Simulation summary

Compound; Symmetry; Case; Method; Remark; Formation energy [eV per atom]; measured
Mg₂In₉Ga; P4/mmm; -; PET-OMAD-S (machine-learned potential); -; -0.03; -
Fe2Pt6Ni; Fmmm; -; DFT-PBEsol; -; -0.18; -
HfRuNiSi₂; I-4m2; -; DFT-HSE06; doubtful: it includes the strain energy of another functional's geometry; -0.84; -
HfSeH2; R-3m; sheet, 1 layer; rev-vdW-DF2; doubtful: it includes the strain energy of another functional's geometry; -0.76; -
CoSn₄; Ccce; -; DFT (LDA); doubtful: it includes the strain energy of another functional's geometry; -0.13; -
VWRu; P4/nmm; -; DFT-r2SCAN; -; -0.12; -
YScZr₆Cu₄; I4mm; -; DFT-r2SCAN; -; -0.10; -
V₂W₅; C2/m; -; DFT-PBEsol; -; -0.09; -
Ga₆N₃PAs₂; P31m; -; PET-OMAD-S (machine-learned potential); -; -0.15; -
Hf2IrSi2; P4/mbm; -; DFT-HSE06; doubtful: it includes the strain energy of another functional's geometry; -1.11; -
La₄PdRh₃; Cm; -; DFT-PBEsol; -; -0.71; -
CuAg₃In₄Te₈; R3m; -; PET-MAD-S 1.6 (machine-learned potential); -; -0.33; -
Nb2WSe2S4; Cm; -; DFT-r2SCAN; doubtful: it includes the strain energy of another functional's geometry; -0.94; -
Ta₂NiPd₃Au₂; C222; -; DFT-PBEsol; -; -0.32; -
Y₂Ge₃N₄O₃; P-42₁m; -; DFT-r2SCAN; -; -1.56; -
SnGeSe₂; P2₁/m; -; rVV10; -; -0.36; -
SrGa₂B₂O₇; R32; -; DFT-PBEsol; -; -2.38; -
YSc₂N₃; Pmmn; -; DFT-PBEsol; -; -1.94; -
Fe₆Ga₄Si₃Ge₅; Amm2; -; optPBE-vdW; doubtful: it includes the strain energy of another functional's geometry; -0.08; -
MgZnGeSiAs₄; I-4; -; DFT-HSE06; -; -0.32; -
Al2Ga2Se3S2; Cm; -; MACE-MPA-0 (machine-learned potential); -; -0.62; -
Rh₃Si; I4/mcm; -; DFT-PBEsol; -; -0.54; -
Li4SnPbS4Se2; Cm; -; LAK; -; -0.97; -
TaSn₂S₃TeSe₂; Cm; -; MS2; doubtful: it includes the strain energy of another functional's geometry; -0.50; -
molybdenum tetrabromide (MoBr₄); C2/m; -; rVV10; -; -0.84; MoBr4 (phase not stated): formation enthalpy -76.8 kcal/mol (298 K)
LaY₃In₂; Pmc2₁; -; DFT-PBEsol; -; -0.41; -
InGa₂AlO₆; R-3; -; TM; doubtful: it includes the strain energy of another functional's geometry; -2.12; -
TiW₃O₈; P2; -; DFT-PBEsol; -; -2.22; -
Au2Ag4In3Sn; Amm2; -; DFT-PBEsol; -; -0.04; -
CuBi; Pmma; -; r2SCAN+D3(BJ); -; 0.10; -
Rh₅Ni; P4/mmm; -; DFT-r2SCAN; -; 0.03; -
Ti₂Rh₅Si; Pbam; -; DFT-r2SCAN; -; -0.95; -